According to HSE06, Ir on Al's site in alpha-Al2O3 (space group R-3c) (charge +3, spin 3/2, about C3 symmetry, nucleus: Al with 6 O at 1.78 to 2.15 Å, 2.79 Å from the atom with the most spin) has a ²⁷Al quadrupolar coupling constant of 12.9 MHz, a η<sub>Q</sub> of 0.00, a Voronoi spin population of the atom of 0.001 electrons, a s-orbital spin population in the atom's PAW sphere of -0.001 electrons and an integrated d spin density inside the atomic PAW sphere of 0.001 electrons.
At the PBEsol on HSE06 geometries level, a Ta<sub>Al</sub> center in w-AlN (charge +1, spin 1/2, about Cs symmetry, nucleus: Al with 4 N at 1.86 to 1.93 Å, 2.99 Å from the atom with the most spin, mean of 2 alike) shows a ²⁷Al quadrupolar coupling constant of 7.21 MHz and a Voronoi spin population of the atom of 0.013 electrons.